Calculated properties

strontium scandate (space group #40) by MN15-L -> calculated band gap Eg 3.19 eV
Ca2CoO3 (space group P-3m1) by optB88-vdW (remark: doubtful: it includes the strain energy of another functional's geometry) -> heat of formation -2.46 eV/atom
RbTlIn2Se2 (space group #2) by DFT (r2SCAN) -> maximum zone-centre vibrational frequency of the computational cell 181.1 cm-1
Sn3SiO8 (space group R-3) by DFT-PBEsol -> calculated band gap Eg 1.30 eV
GeNi3Si2 (space group #99) by hybrid DFT (HSE06) -> heat of formation -0.19 eV/atom
Pt2SnPb (space group #187) by MS-B86bl -> N(E) within ~0.4 eV of EF 0.408 states/eV per atom, mixing enthalpy with respect to P63/mmc PtSn and P63/mmc PtPb 14.25 meV per atom
InGeSbSe4 (space group #160) by rVV10 -> lowest zone-centre optic mode frequency (negative when imaginary) 37.16 cm-1
Ti2MoB6 (space group #191) by DFT (LDA) -> heat of formation -0.91 eV/atom
SrRuSn3 (space group #107) by LAK -> volume 27.1 Å³ per atom
CsHg2InSe4 (space group #23) by r2SCAN+rVV10 -> electron effective mass m* 0.28 m0
Na2CsNbO4 (space group #121), -3% (001) biaxial strain, out-of-plane dimension fixed by hybrid DFT (HSE06) (remark: without LO-TO splitting) -> highest optical phonon frequency at Γ 845 cm-1
Ca3AlAsO3 (space group P63/mmc) by DFT (LDA) -> heat of formation -2.44 eV/atom
La2ZnAl3 (space group #166), lattice parameters set to Sc2ZnAl3 values by hybrid DFT (HSE06) -> N(E) within ~0.2 eV of EF 0.346 states/eV per atom
MgYPt2 (space group Fm-3m) by DFT (LDA) -> N(E) within ~0.2 eV of EF 0.476 states/eV per atom, mean carrier speed at the Fermi energy 7.672 10⁵ m/s, Hill shear modulus 22.30 GPa, VRH-averaged elastic modulus E 63.33 GPa, C11 145.3 GPa, C12 124.6 GPa
L12 Ag3In, [001]–[110] shear strain: +3.38% by r2SCAN+SOC -> N(E) within ~0.2 eV of EF 0.289 states/eV per atom, mean carrier speed at the Fermi energy 12.54 10⁵ m/s, shear stress σs 0.850 GPa
InAl3AsSb3 (space group #8), at 3 GPa by DFT-PBEsol (remark: without LO-TO splitting) -> highest optical phonon frequency at Γ 370 cm-1